We ran transition-state theory on rev-vdW-DF2//r2SCAN+rVV10 on the etch step (*Ge)2(*SiH)SiF + HF(g) + H2O(g) → (*Ge)2SiF2 + *SiH2 + H2O(g) (HF breaking the Si-Si dimer bond, with H2O as the proton's relay; Ge in place of two of the site's Si neighbours) on H-terminated Si(100)-(2×1), one H per dimer atom (1.18 nm² cell) (remark: r2SCAN+rVV10 missed its lab check on barriers) and found that its log10 k_ads→TS (s⁻¹) at 25 °C, adsorbed state as reactant is -5.5, its log10 k_ads→TS (s⁻¹) at 250 °C, adsorbed state as reactant is 1.6 and its log10 k_ads→TS (s⁻¹) at 600 °C, adsorbed state as reactant is 5.3.
When the reaction Si2H5* → SiH(SiH3)* + H* (decomposition of an adsorbed fragment; the group's H moves to a surface Si atom that is three or more bonds from its site, and its Si atom bonds to a surface Si atom that is bonded to its site) at the two atoms of one dimer (Si-Si2H5 and Si-H) on otherwise clean Si0.5Ge0.5(001)-2×1 with its in-plane lattice constant fixed to that of Si (strain −2.0%) (2.36 nm² cell) is calculated with transition-state theory on r2SCAN+rVV10 (remark: this method missed its lab check on barriers; a lower path may exist; a spin crossing wasn't calculated; a structure isn't fully relaxed; one random arrangement of the alloy), the log10[k(400 °C)/s⁻¹] is 4.4, the log10[k(600 °C)/s⁻¹] is 6.3, the log10[k(800 °C)/s⁻¹] is 7.5 and the log10[k(1000 °C)/s⁻¹] is 8.4.
When the reaction O-H* + O-Hf(NMe2)3* → (O)2Hf(NMe2)2* + HNMe2 (later ligand exchange; following O-H* + Hf(NMe2)4 → O-Hf(NMe2)3* + HNMe2; the grafted Hf is bonded to two O of the surface) on hydroxylated ZrO2 (monoclinic) (-111), 4.5 bridging OH/nm^2 (1.33 nm² cell) is calculated with transition-state theory on RPBE//r2SCAN+rVV10 (remark: r2SCAN+rVV10 missed its lab check on barriers; may be largely strain), the log10[k(100 °C)/s⁻¹] is 2.7, the log10[k(200 °C)/s⁻¹] is 4.8, the log10[k(300 °C)/s⁻¹] is 6.3 and the log10[k(400 °C)/s⁻¹] is 7.2.
When the reaction O-HfBr3* + H2S → O-HfBr2(SH)* + HBr (co-reactant's ligand exchange; following O-H* + HfBr4 → O-HfBr3* + HBr; the grafted Hf is bonded to one O and one OH of the surface) on low-cristobalite SiO2(101) with 4.9 single silanol groups per square nanometre (1.63 nm² cell) is calculated with transition-state theory on HSE06-D3(BJ)//r2SCAN+rVV10 (remark: r2SCAN+rVV10 missed its lab check on barriers; the products lie above the transition state), the log10 k_ads→TS (k in s⁻¹) at 300 °C is 3.8 and the log10 k_ads→TS (k in s⁻¹) at 400 °C is 5.0.
We ran transition-state theory on rev-vdW-DF2//r2SCAN+rVV10 on the reaction In (adatom) + Ga (top layer) → In (top layer) + Ga (adatom) (an adatom's exchange into the top layer) on clean GaN (10-10) facet (1.32 nm² cell) (remark: not checked against measurements) and found that its log10[k(700 °C)/s⁻¹] is 3.0, its log10[k(900 °C)/s⁻¹] is 4.6 and its log10[k(1100 °C)/s⁻¹] is 5.8.
When the ligand transfer F* + Al(CH3)3 → CH3* + AlF(CH3)2, which hands CH3 to a top Al atom (originally bonded to 5 F) on α-AlF3(11-20) (1.39 nm² cell) is calculated with transition-state theory on r2SCAN+rVV10 (remark: this method missed its lab check on barriers; a higher saddle may lie on the way; the products lie above the transition state), the log10 k_ads→TS (s⁻¹) at 150 °C, adsorbed state as reactant is 9.6, the log10 k_ads→TS (s⁻¹) at 250 °C, adsorbed state as reactant is 10.3 and the log10 k_ads→TS (s⁻¹) at 350 °C, adsorbed state as reactant is 10.7.
We ran transition-state theory on ωB97M-V//r2SCAN+rVV10 on the reaction SiH2(g) + H* → SiH3* (insertion in a surface bond) at a surface Ga atom on H-covered GaN(0001) surface (H on three top atoms in four, 1.05 nm² cell) (remark: not checked against measurements) and found that its log10 k_ads→TS (k in s⁻¹) at 700 °C is 10.4, its log10 k_ads→TS (k in s⁻¹) at 900 °C is 10.9 and its log10 k_ads→TS (k in s⁻¹) at 1100 °C is 11.1.
We ran transition-state theory on RPBE//r2SCAN+rVV10 on the reaction N-H* + BCl3 → N-BCl2* + HCl (first ligand exchange) on β-Si3N4(0001) with 6.0 surface NH2 and 6.0 surface NH species per square nanometre (1.50 nm² cell) (remark: r2SCAN+rVV10 missed its lab check on barriers; the saddle may be that of another motion) and found that its log10 k_ads→TS (k in s⁻¹) at 100 °C is 3.2, its log10 k_ads→TS (k in s⁻¹) at 200 °C is 5.3, its log10 k_ads→TS (k in s⁻¹) at 300 °C is 6.7 and its log10 k_ads→TS (k in s⁻¹) at 400 °C is 7.6.